Within PBE, MgMnSe2 [P-4m2] (at 1 GPa) is found to have a volume strain εV of -2.049 %. GaAlO3 [R-3] (P = 4 GPa) was studied in PBE, where its volume strain εV equals -1.783 %. Within r2SCAN, HfNb2N3 [P4/mmm] (P = 6 GPa) is found to have a volume strain εV of -1.868 %. CuIn [R-3m] (P = 15 GPa) was studied in PBE, where its volume strain εV equals -14.27 %.